Simulation summary

compound	space group	method	result
Zn<sub>2</sub>MgTe<sub>3</sub>	I-4m2, No. 119	r2SCAN+rVV10	density 4.99 g/cm³; energy above competing phases 16 meV/atom; cohesive energy 2.80 eV/atom
Ga<sub>4</sub>Cd<sub>2</sub>Cu<sub>5</sub>Na	P4/mbm, No. 127	DFT-r2SCAN	density 7.48 g/cm³; energy above competing phases 88 meV/atom; cohesive energy 2.88 eV/atom; states at Fermi level 0.18 per eV per atom
Sc<sub>2</sub>Ba<sub>2</sub>O<sub>5</sub>	Ima2, No. 46	DFT-r2SCAN	density 5.03 g/cm³; energy above competing phases 33 meV/atom; cohesive energy 6.33 eV/atom
Ga<sub>2</sub>Mo	P6<sub>2</sub>22, No. 180	DFT-HSE06	density 8.57 g/cm³; energy above competing phases 166 meV/atom
LaSiTe3	R-3	DFT-r2SCAN	density 4.81 g/cm³; energy above competing phases 74 meV/atom; cohesive energy 4.03 eV/atom
In<sub>5</sub>ScCd<sub>2</sub>O<sub>10</sub>F<sub>2</sub>	I2<sub>1</sub>2<sub>1</sub>2<sub>1</sub>, No. 24	r2SCAN+rVV10	density 6.55 g/cm³; energy above competing phases 52 meV/atom; cohesive energy 4.67 eV/atom
Nb<sub>2</sub>Hf<sub>2</sub>Ge<sub>2</sub>C<sub>3</sub>	R-3m, No. 166	DFT-r2SCAN	density 9.43 g/cm³; energy above competing phases 95 meV/atom; cohesive energy 6.90 eV/atom; states at Fermi level 0.36 per eV per atom
Al<sub>3</sub>Fe<sub>2</sub>	I4/mmm, No. 139	DFT-r2SCAN	density 5.15 g/cm³; energy above competing phases 56 meV/atom; cohesive energy 4.22 eV/atom; states at Fermi level 0.54 per eV per atom
Bi<sub>11</sub>TlO<sub>6</sub>F<sub>24</sub>	P1, No. 1	r2SCAN+rVV10	density 8.90 g/cm³; energy above competing phases 13 meV/atom; cohesive energy 3.98 eV/atom
CuBiCl<sub>2</sub>F<sub>2</sub>	C2/c, No. 15	DFT-r2SCAN	density 5.09 g/cm³; energy above competing phases 115 meV/atom; cohesive energy 3.24 eV/atom
Fe4GaBi	P-62m	DFT-r2SCAN	density 8.36 g/cm³; energy above competing phases 210 meV/atom; cohesive energy 3.84 eV/atom; states at Fermi level 0.52 per eV per atom
In3GaSnSe3S	Pa-3	r2SCAN+rVV10	density 5.45 g/cm³; energy above competing phases 14 meV/atom; cohesive energy 3.44 eV/atom